Computed values

PBE+SOC gives SrCa3Si8 in C222 (remark: doubtful) a density of states within about 0.4 eV of the Fermi level of 0.276 states/eV per atom.
LAK predicts that Ga3Al3N5As in Cm (-1% equibiaxial strain in (010)) has a density of states within about 0.4 eV of the Fermi level of 0.021 states/eV per atom.
PBEsol gives Ga3N2P in P3m1 a density of states within about 0.4 eV of the Fermi level of 0.066 states/eV per atom.
PW91 predicts that Ta2WTiO8 in Pm (on the lattice of V2WTiO8) has a density of states within about 0.4 eV of the Fermi level of 0.472 states/eV per atom.